| Compound | Symmetry | Case | Method | Result |
|---|---|---|---|---|
| tungsten mononitride | P6₃mc, hexagonal | - | MS-PBEl | average DOS within approximately ±0.2 eV of the Fermi level 0.680 states/eV per atom; mean carrier speed at the Fermi energy 4.019 10⁵ m/s |
| Al1 Cu4 Sc1 | F-43m, cubic | - | WC | average DOS within approximately ±0.2 eV of the Fermi level 0.169 states/eV per atom; G_Hill 70.65 GPa; Young's modulus (Voigt–Reuss–Hill average) 181.9 GPa; second-order elastic constant C11 214.4 GPa; second-order elastic constant C12 106.3 GPa; second-order elastic constant C44 84.52 GPa |
| orthorhombic NiGe | Pnma | +1.6% biaxial strain in the (010) plane | vdW-DF2 | average DOS within approximately ±0.2 eV of the Fermi level 0.339 states/eV per atom |
| C1 Ga2 Re2 Y1 | P4/mmm, tetragonal | - | DFT-HSE06 | average DOS within approximately ±0.2 eV of the Fermi level 0.347 states/eV per atom; G_Hill 92.38 GPa; Young's modulus (Voigt–Reuss–Hill average) 239.0 GPa; second-order elastic constant C11 469.7 GPa; second-order elastic constant C12 84.40 GPa; second-order elastic constant C13 96.86 GPa |
| Nb1 Ta5 | Cmmm, orthorhombic | - | rMS-RPBEl | average DOS within approximately ±0.2 eV of the Fermi level 1.354 states/eV per atom |
| Al5 Cu1 Ta2 | P4/mmm, tetragonal | on the lattice of Mo2CuAl5 | rSCAN | average DOS within approximately ±0.2 eV of the Fermi level 0.513 states/eV per atom |
| LuNi4Au | F-43m | - | DFT-r2SCAN | average DOS within approximately ±0.2 eV of the Fermi level 0.962 states/eV per atom |
| Hf3 In2 Ru1 | P4/mmm, tetragonal | - | DFT (LDA) | average DOS within approximately ±0.2 eV of the Fermi level 0.668 states/eV per atom |
| A15 Ta₃Sn | - | -1.2% biaxial strain in the (001) plane | DFT-r2SCAN | average DOS within approximately ±0.2 eV of the Fermi level 1.054 states/eV per atom; total energy per atom referenced to zero strain 5.021 meV/atom; average in-plane normal stress (+ tensile, − compressive) -4.057 GPa |
| SrAgSn | Imm2 | - | DFT-HSE06 | average DOS within approximately ±0.2 eV of the Fermi level 0.271 states/eV per atom |
| S1 Sc1 Zr1 | P4/nmm, tetragonal | - | DFT-PBEsol | average DOS within approximately ±0.2 eV of the Fermi level 0.669 states/eV per atom; G_Hill 42.87 GPa; Young's modulus (Voigt–Reuss–Hill average) 110.1 GPa; second-order elastic constant C11 150.2 GPa; second-order elastic constant C12 98.61 GPa; second-order elastic constant C13 61.33 GPa |
| Ca2PdAgP2 | P-6m2 | on the lattice of Ca2PdCuP2 | DFT-HSE06 | average DOS within approximately ±0.2 eV of the Fermi level 0.137 states/eV per atom |